Computed values

According to DD-PBE0 on HSE06 geometries, a pair made of H at an interstitial site and the O self-interstitial (H(i)–O(i)) in hexagonal lanthanum(III) oxide in P-3m1 (charge 0, spin 1/2, about Cs symmetry, nucleus: La with 7 O at 2.30 to 3.00 Å and 1 H at 2.70 Å, 2.54 Å from the atom with the most spin, mean of 2 alike) (remark: this charge is never the stable one; the isotropic part lacks core polarization) has an isotropic ¹³⁹La hyperfine coupling a of -23.8 MHz and an axial ¹³⁹La hyperfine coupling b (A∥ = a + 2b) of -0.83 MHz.